Calculated properties

[MACE-MPA-0 (machine-learned potential)] hexagonal HfW4C5 [P-6m2, No. 187]: volume = 10.7 A^3/atom
[PET-MAD-S 1.6 (machine-learned potential)] TiSe2 [P42/nmc], at 8 GPa (remark: without LO-TO splitting): highest Γ-point phonon frequency = 283 cm-1